Computed values

InGaZnO₄ in a low-density amorphous state at 5.53 g/cm³, O atom (bonded to 2 In, 1 Ga and 1 Zn; to 1 In, 1 Ga and 1 Zn without the defect; 2.64 Å from the defect) at an O vacancy holding one H (charge +1; as H on metal; the missing O was bonded to 2 In and 1 Ga; nearest metals Ga at 2.0 Å, In at 2.1 Å, In at 2.7 Å, Ga at 3.0 Å and Zn at 3.3 Å) by HSE06 on r2SCAN geometries (remark: such values missed their lab check; a learned potential made the glass) → electric quadrupole coupling constant C_Q of the O-17 nucleus -2.73 MHz
amorphous multicomponent oxide with In, Ga and Zn cations in a mole ratio of 4:2:3, O atom (bonded to 1 In, 1 Ga and 2 Zn; to 2 In and 2 Zn without the defect; 2.65 Å from the defect) at an O vacancy (charge +2; the missing O was bonded to 1 In, 1 Ga and 1 Zn; nearest metals Zn at 2.2 Å, In at 2.2 Å, Ga at 2.3 Å, Zn at 3.3 Å and In at 3.4 Å) by HSE06 on r2SCAN geometries (remark: such values missed their lab check; a learned potential made the glass) → electric quadrupole coupling constant C_Q of the O-17 nucleus 2.68 MHz
amorphous In-Ga-Zn oxide (In:Ga:Zn = 2:1:1), O atom (bonded to 2 In and 1 Ga; 2.55 Å from the defect) at an O vacancy holding one H (charge -1; as H on metal; the missing O was bonded to 2 In and 1 Ga; nearest metals Ga at 1.5 Å, In at 1.7 Å, In at 2.3 Å, Ga at 3.8 Å and In at 3.9 Å) by HSE06 on r2SCAN geometries (remark: such values missed their lab check; a learned potential made the glass; metals trap two of the electrons, and in HSE06 such forms are almost never as stable as charge +1) → electric quadrupole coupling constant C_Q of the O-17 nucleus 5.95 MHz